ωB97X-D3(BJ) run on gas-phase protolysis SiH3N(CH3)2 + CH3OH → SiH2(N(CH3)2)(OCH3) + H2 finished: ΔS‡(298 K, 1 bar) relative to separated reactants on the singlet surface = -171.3 J/(mol K), ZPE contribution to ΔH‡ relative to the separated reactants on the singlet surface = -2.4 kJ mol⁻¹
DFT (PBEsol) run on clean Si(111)-2×2 with adatoms, band of the scissor of PH2 bonded to Si (one mode per cell) at the reacting site after the step PH3(g) → PH2* + H* (at an adatom and the nearest rest atom (bare Si and bare Si)), 1.5 nm² per periodic cell (remark: not checked against measurements; the product may have lower forms; rough, from few k-points) finished: infrared band strength per cell, summed over the two in-plane axes = 34 km/mol